DFT results

formula & symmetry & theory & result \\
\hline
Be(BF$_4$)F & Cc & r2SCAN+rVV10 & lowest optical phonon frequency at Γ 56 cm^-1; highest zone-centre phonon wavenumber with the longitudinal-optical (LO) correction 1388 cm^-1 \\
Li$_4$Ge$_3$Te$_6$ & C2 & r2SCAN+rVV10 & lowest optical phonon frequency at Γ 21 cm^-1; highest zone-centre phonon wavenumber with the longitudinal-optical (LO) correction 312 cm^-1; mean wavenumber of the polar vibrational modes 38 cm^-1 \\
monoclinic SiAs & - & r2SCAN+rVV10 & lowest optical phonon frequency at Γ 68 cm^-1; highest zone-centre phonon wavenumber with the longitudinal-optical (LO) correction 521 cm^-1 \\
CsLi$_2$BAs$_2$ & I4/mmm & r2SCAN+rVV10 & lowest optical phonon frequency at Γ 60 cm^-1; highest zone-centre phonon wavenumber with the longitudinal-optical (LO) correction 1049 cm^-1 \\
ScOI & P2$_1$/c & r2SCAN+D4 & lowest optical phonon frequency at Γ 12 cm^-1; highest zone-centre phonon wavenumber with the longitudinal-optical (LO) correction 597 cm^-1 \\
alpha-cristobalite SiO$_2$ & - & r2SCAN+rVV10 & lowest optical phonon frequency at Γ 65 cm^-1; highest zone-centre phonon wavenumber with the longitudinal-optical (LO) correction 1238 cm^-1 \\
NaSn$_2$Br$_5$ & C2/c & r2SCAN+rVV10 & lowest optical phonon frequency at Γ 10 cm^-1; highest zone-centre phonon wavenumber with the longitudinal-optical (LO) correction 206 cm^-1; mean wavenumber of the polar vibrational modes 29 cm^-1 \\
ThNBr & P4/nmm & r2SCAN+D4 & lowest optical phonon frequency at Γ 76 cm^-1; highest zone-centre phonon wavenumber with the longitudinal-optical (LO) correction 631 cm^-1; minimum eigenvalue of the static dielectric tensor 10.77 \\